DFT results

Within r2SCAN0, VGaO₃ in P6₃/mmc is found to have a theoretical largest gap near E_F of 4.110 eV, a theoretical HOMO-LUMO gap of 4.110 eV and a maximum local spin moment of 1.892 μB.

Mg₁₅Sc in P6̄m2 was studied in r2SCAN, where its unit-cell parameter a equals 6.404 Å and its c lattice constant equals 10.25 Å.

Within HSE06, a neutral zinc vacancy in ScPt₂Zn in I4/mmm (32-atom cell) is found to have a DOS near E_F (about ±0.4 eV) of 0.243 states/eV per atom.

Within MACE-MPA-0 (machine-learned potential), Hf₂ZnN in R3̄m is found to have a K_0 of 161 GPa.

Within WC, a Zr₈N₃O₂(1 1 0) slab in C2/m (16.5 Å film) is found to have an electron work function of 2.36 eV.

A germanium substitutional on gallium in MgGa₂SiN₄ in I4̄2m (1 in 10) was studied in PET-OMat-S (machine-learned potential), where its substitution energy equals 0.99 eV.

Within HSE06, a FeCo₃Pd₂(101̄0) slab in P3̄m1 (6.8 Å film) is found to have a theoretical electronic band gap of 0.00 eV.

a Sc₂ZrAl₆(101̄0) slab in P6/mmm (19.9 Å film) was studied in PBEsol, where its electron work function equals 4.33 eV.

Within MS-B86bl, a CdC₄N₂H₄Cl₂(1 0 0) slab in C2/m (11.5 Å film) is found to have a conduction band minimum below the vacuum level of 3.70 eV.

Sc₄TeSe₃Cl₄ in Fmm2 was studied in LDA (remark: doubtful), where its harmonic average of the effective mass of holes over crystal directions equals 0.457 m₀.

a NbPd₄(1 0 0) slab in I4/m (6.2 Å film) was studied in HSE06 (remark: doubtful: it includes the strain energy of another functional's geometry), where its γ_surf equals 2.06 J/m².

a TiPd₅Cu₂(1 0 0) slab in I4/mmm (9.8 Å film) was studied in r2SCAN+SOC, where its DOS near E_F (about ±0.2 eV) equals 0.333 states/eV per atom.

RuAl₂ in Fddd was studied in SCAN (remark: doubtful: it includes the strain energy of another functional's geometry), where its E_form equals -0.84 eV/atom.

Within LDA, a Mg₅Sb(1 0 0) slab in Cmmm (4.4 Å film) is found to have an electron work function of 3.54 eV.

YF3 in P-3c1 was studied in HSE06, where its theoretical largest gap near E_F equals 9.979 eV and its theoretical HOMO-LUMO gap equals 9.979 eV.

The (010) surface of CrCo5 in Amm2 (7.4 Å film) was studied in r2SCAN (remark: doubtful), where its theoretical electronic band gap equals 0.00 eV.